When a neutral missing Te atom (VTe) (site 3 of 4) in Zr3TiTe8 (C2/m) (relative to the pure elements, supercell of 24 atoms) is calculated with rVV10, the ΔEf is 2.8 eV.
When a neutral missing S atom (VS) in LiAgAl2S4 (I-42m) (relative to the pure elements, supercell of 40 atoms) is calculated with PBEsol+D3(BJ) (remark: doubtful: it includes the strain energy of another functional's geometry), the ΔEf is 3.6 eV.
When a neutral Y interstitial in Y3AlO6 (R-3) (40-atom cell, from the pure elements) is calculated with PET-OMat-S (machine-learned potential), the ΔEf is 4.8 eV.
We ran r2SCAN+D4 on a neutral missing F atom (VF) (site 1 of 3) in Mg2AgF5 (Cmcm) (relative to the pure elements, supercell of 48 atoms) (remark: doubtful: it includes the strain energy of another functional's geometry) and found that its ΔEf is 5.8 eV.
When a neutral interstitial N atom (N_i) in Ti2NbCo2Al3 (Pmm2) (relative to the pure elements, supercell of 32 atoms) is calculated with PET-OMat-S (machine-learned potential), the ΔEf is -2.1 eV.
When the neutral Ir self-interstitial (Ir_i) in IrIn2 (Fm-3m) (24-site supercell, μ_Ir at the Ir-rich limit) is calculated with PET-OMat-S (machine-learned potential), the ΔEf is 0.2 eV.
We ran r2SCAN on a neutral interstitial N atom (N_i) in YNb2Fe2 (I4/mmm) (relative to the pure elements, supercell of 25 atoms) and found that its ΔEf is -1.6 eV.
We ran r2SCAN on a neutral missing Co atom (VCo) (site 2 of 5) in Mn2FeCo5B4 (Cm) (relative to the pure elements, supercell of 36 atoms) (remark: doubtful) and found that its ΔEf is 2.0 eV.